Calculated properties

Task: estimate the PBEsol result for hexagonal GeInN$_2$Nb$_4$ in P$\bar{6}$m2, No. 187.
Answer: resistivity ρ at 300 K 31.6 μΩ·cm

Q: What does r2SCAN give for tetragonal intermetallic NiRh$_2$Ga$_3$ in P4/mmm, No. 123?
A: The resistivity ρ at 300 K is 24.4 μΩ·cm.

Q: What does PBEsol give for BaMg2Pt in R3m?
A: The resistivity ρ at 300 K is 34.6 μΩ·cm.

Q: What does PBEsol give for MgScIrNi in F-43m?
A: The resistivity ρ at 300 K is 8.4 μΩ·cm.

Q: What does PBEsol give for orthorhombic tantalum zirconium molybdenum phosphide Ta$_2$ZrMoP$_4$ in Pmm2, No. 25 (remark: doubtful)?
A: The resistivity ρ at 300 K is 40.3 μΩ·cm.

Q: What does r2SCAN give for Pt (ε$_{biax}$ = +0.75% in the (111) plane)?
A: The resistivity ρ at 300 K is 10.2 μΩ·cm.
As measured, unstrained Pt (Fm-3m) has a resistivity of 10.6 μΩ cm (wire).

Q: What does PBEsol give for tetragonal intermetallic CoSn$_2$ in I4/mcm, No. 140?
A: The resistivity ρ at 300 K is 13.2 μΩ·cm.

Task: estimate the r2SCAN result for NbTa2Mo3 in Cmm2.
Answer: resistivity ρ at 300 K 11.0 μΩ·cm